## adsorbate-free RuO2(110), ordered monolayer of the phosphonic acid C6H7O3P (R-PO(OH)2 → RPO3H* + H*, R = phenyl, H* on a surface anion), areal density 2.55 nm⁻², 1-molecule supercell
BEEF-vdW on rev-vdW-DF2 geometries results
remark: this kind of calculation missed its lab check; r2SCAN+rVV10's magnetism here may be an artefact; such changes were mostly too negative; without spin, though the layer may be magnetic
WF shift vs. uncoated substrate: -0.97 eV

## adsorbate-free AlN(10-10), ordered monolayer of the phosphonic acid C6H7O3P (R-PO(OH)2 → RPO3H* + H*, R = phenyl, H* on a surface anion), areal density 3.24 nm⁻², 1-molecule supercell
rev-vdW-DF2 results
remark: this kind of calculation missed its lab check; such changes were mostly too negative; protons moved, so the layer isn't quite the equation's product
surface-dipole contribution to the work function change on coating (vacuum-level step, no band bending): 0.67 eV

## adsorbate-free GaN(10-10), ordered monolayer of the phosphonic acid C12H27O3P (R-PO(OH)2 → RPO3H* + H*, R = dodecyl, H* on a surface anion), areal density 4.06 nm⁻², 2-molecule supercell
optB88-vdW on rev-vdW-DF2 geometries results
remark: this kind of calculation missed its lab check; such changes were mostly too negative; protons moved, so the layer isn't quite the equation's product
surface-dipole contribution to the work function change on coating (vacuum-level step, no band bending): 0.53 eV

## bare CoSi2(111), ending in a Si-Co-Si trilayer, ordered monolayer of the thiol C6H6S (R-SH → RS* + ½ H2, R = phenyl), areal density 4.1 nm⁻², 2-molecule supercell
optB88-vdW on rev-vdW-DF2 geometries results
remark: this kind of calculation missed its lab check; such changes were mostly too negative; noisy by about 0.05 eV
WF shift vs. uncoated substrate: -1.72 eV

## hydroxylated monoclinic HfO2(-111), with 2.3 terminal OH and 2.3 bridging OH per nm², ordered monolayer of the silanetriol C8H20O3Si (O-H* + R-Si(OH)3 → O-Si(OH)2R* + H2O, R = octyl), 4.58 molecules per nm², 2 per cell
r2SCAN+rVV10 on rev-vdW-DF2 geometries results
remark: this kind of calculation missed its lab check; such changes were mostly too negative; the silanes aren't cross-linked
surface-dipole contribution to the work function change on coating (vacuum-level step, no band bending): -0.98 eV

## bare GeO2(110) in the rutile structure, ordered monolayer of the carboxylic acid C9H18O2 (R-COOH → RCOO* + H*, R = octyl, H* on a surface anion), areal density 3.74 nm⁻², 2-molecule supercell
rev-vdW-DF2 results
remark: this kind of calculation missed its lab check; sensitive to the slab's thickness; such changes were mostly too negative
surface-dipole contribution to the work function change on coating (vacuum-level step, no band bending): -2.50 eV

## adsorbate-free NiAl(110), ordered monolayer of the thiol C6H5F9S (R-SH → RS* + ½ H2, R = 1H,1H,2H,2H-perfluorohexyl), areal density 2.89 nm⁻², 1-molecule supercell
r2SCAN+rVV10 on rev-vdW-DF2 geometries results
remark: this kind of calculation missed its lab check; such changes were mostly too negative
WF shift vs. uncoated substrate: -0.22 eV

## bare Re(0001), ordered monolayer of the phosphonic acid C10H6F17O3P (R-PO(OH)2 → RPO3H* + ½ H2, R = 1H,1H,2H,2H-perfluorodecyl), 2.54 molecules per nm², 1 per cell
optB88-vdW on rev-vdW-DF2 geometries results
remark: this kind of calculation missed its lab check; such changes were mostly too negative; noisy by about 0.05 eV
WF shift vs. uncoated substrate: -0.41 eV

## bare Cu(100) surface, ordered monolayer of the thiol C6H5F9S (R-SH → RS* + ½ H2, R = 1H,1H,2H,2H-perfluorohexyl), areal density 2.63 nm⁻², 1-molecule supercell
optB88-vdW on rev-vdW-DF2 geometries results
remark: this kind of calculation missed its lab check; without the metal adatoms that real thiolates bind; such changes were mostly too negative; noisy by about 0.05 eV
WF shift vs. uncoated substrate: -0.69 eV

## bare TiO2(110) in the rutile structure, ordered monolayer of the alcohol C18H38O (R-OH → RO* + H*, R = octadecyl, H* on a surface anion), areal density 3.49 nm⁻², 2-molecule supercell
optB88-vdW on rev-vdW-DF2 geometries results
remark: this kind of calculation missed its lab check; sensitive to the slab's thickness; such changes were mostly too negative; protons moved, so the layer isn't quite the equation's product
surface-dipole contribution to the work function change on coating (vacuum-level step, no band bending): -1.69 eV

## bare W(110), ordered monolayer of the thiol C11H25NS (R-SH → RS* + ½ H2, R = 11-aminoundecyl), 4.04 molecules per nm², 2 per cell
rev-vdW-DF2 results
remark: this kind of calculation missed its lab check; such changes were mostly too negative
WF shift vs. uncoated substrate: -2.53 eV

## bare Ni(111), ordered monolayer of the thiol C11H24S (R-SH → RS* + ½ H2, R = undecyl), 3.85 molecules per nm², 1 per cell
optB88-vdW on rev-vdW-DF2 geometries results
remark: this kind of calculation missed its lab check; such changes were mostly too negative; noisy by about 0.05 eV
WF shift vs. uncoated substrate: -1.83 eV